H interstitial near the amorphous HfO$_{2}$/amorphous In$_{3}$GaZn$_{2}$O$_{8}$ interface (6.2 Å into the amorphous HfO2 from interface 2, bonded to 1 O at charge +1, bonded to 3 Hf at charge -1) was studied in HISS (remark: one site in one model; a metastable level in HSE06; the H stays a proton, with its electrons on the stack's own atoms; a charge may be bound only by the small cell; the same calculation in HSE06 missed its lab check), where its (0/-1) charge transition level above the a-In$_{3}$GaZn$_{2}$O$_{8}$ VBM equals 2.35 eV.
One impact of a neutral 14.3 eV Xe atom on clean (111)-oriented platinum surface (incident at 45° from the normal, on a line that passes 0.44 Å from Pt at the top and 1.89 Å from Pt at the top, slab at 0 K) was studied in RPBE molecular dynamics (remark: not checked against measurements; one trajectory, not a mean), where its exit energy of the reflected Xe equals 6.00 eV and its fraction of incident energy retained by the reflected Xe equals 42.0 %.
The reaction Si-Si + NH3 → Si-NH2 + H-Si of one molecule with one Si-Si bond in hydrogenated amorphous silicon carbide (SiC:H) with 42% H (modelled as Si40C44H60) (at one 2.33 Å bond picked as typical, with the attacked Si bonded to 1 H, 1 C and 2 Si, and the leaving Si to 3 C and 1 Si at angles of 99°, 103° and 114° to the bond, in the product) was studied in r²SCAN+rVV10 (remark: the glass is a bond-switching model; other bonds change too), where its atoms-in-molecules (AIM) charge on the Si undergoing attack equals 2.10 e, its Bader charge of the leaving silicon equals 2.71 e, its QTAIM charge of the molecule's N atom equals -1.57 e and its AIM charge on the hydrogen atom being transferred equals -0.76 e.
An O atom (neighbours Zn at 1.90 Å (which has 5 O), In at 2.04 Å (5 O), In at 2.09 Å (6 O)) in amorphous multicomponent oxide with In, Ga and Zn cations in a mole ratio of 1:1:2 (defect-free, quenched sample 1, rearranged to a lower form, 1 eV broadening, energy scale calibrated to ZnO's measured peak) was studied in LAK with a full core hole on r²SCAN geometries (remark: such values missed their lab check; a learned potential made the glass), where its O K-edge XANES onset energy at σ = 0.25 Mb equals 531.20 eV, its normalized first moment of the O K-edge XAS spectrum over 528–548 eV equals 538.48 eV, its energy position of peak 1 of 4 in the O K-edge X-ray absorption near-edge structure equals 533.2 eV, its O K-edge absorption peak energy (2nd of 4 peaks) equals 537.9 eV, its E$_{peak}$ (O K-edge absorption, peak 3 of 4) equals 542.7 eV and its 4th peak energy in O K-XANES (of 4 peaks) equals 544.6 eV.